Computed values

HSE06 hybrid DFT gives NaCl-type indium(III) phosphide (-1% biaxial strain in the (110) plane) a DOS near E_F (about ±0.2 eV) of 0.439 states/eV per atom, an average Fermi velocity of 7.661 10⁵ m/s, a strain energy of 1.325 meV/atom and an average in-plane normal stress (+ tensile, − compressive) of -1.266 GPa. PET-OMAD-S (machine-learned potential) predicts that HfNi5 in Cmmm (+1.5% biaxial strain in the (100) plane) (remark: without LO-TO splitting) has a highest-frequency Γ mode without LO–TO splitting of 258 1/cm. r2SCAN meta-GGA predicts that VNbMoP3 in R3 (+0.8% biaxial strain in the (0001) plane) (remark: without LO-TO splitting) has a highest-frequency Γ mode without LO–TO splitting of 410 1/cm. PET-OMAD-S+D3(BJ) (machine-learned potential) gives AgHgPS4 in Pc, no. 7 an average volume per atom of 20.0 Å3/atom.